[DFT-HSE06] Ba4Zn2As3P [Cm]: lattice parameter a = 15.00 Å, cell parameter along the b axis = 6.542 Å, c lattice constant = 6.894 Å, theoretical density = 5.140 g/cm3, ⟨dNN⟩ = 2.831 Å, β (conventional cell) = 116.7 degrees
[DFT-r2SCAN] orthorhombic Na2GeBr2Cl2 [Cmmm, no. 65], +3% [010] uniaxial strain, lateral dimensions fixed: wavenumber of the lowest-lying optical phonon at the Brillouin zone centre (negative if imaginary) = -39.82 cm-1, mean high-frequency relative permittivity = 3.401, n∞ (orientational average) = 1.844
[DFT-HSE06] cubic ordered Ga0.25Al0.75As [P-43m, no. 215], biaxially strained by +3% in the (001) plane: calculated direct band gap = 1.748 eV; vs experiment: unstrained Ga0.25Al0.75As (alloy, F-43m): smallest direct gap = 2.42 eV (300 K, Schottky barrier photoresponse)
[optB88-vdW] orthorhombic Nb2WCN2 [Amm2, no. 38]: electronic density of states near the Fermi level (within about 0.2 eV) = 0.128 states/eV per atom
[DFT-PBEsol] rhombohedral TiAg3LiSe3S [R3m, no. 160]: atomic volume = 23.7 Å^3/atom
[DFT-PBEsol] Cs2TeI4Cl2 [I4/mmm]: E_form = -1.14 eV per atom
[HISS] rhombohedral AcCsTeSe [R3m, no. 160], ε_[11-20] = -0.5%, uniaxial: calculated bandgap energy = 2.94 eV
[DFT (LDA)] cubic Zn4MoZr [F-43m, no. 216]: electronic density of states near the Fermi level (within about 0.2 eV) = 0.471 states/eV per atom